DFT results

compound, space group, functional, remark, average DOS within approximately ±0.4 eV of the Fermi level [states/eV per atom]
Mg5AgAuZn5, Pm, DFT-PBEsol, "doubtful: the average over energy may be far from the value at the Fermi level itself, and can even change the other way", 0.325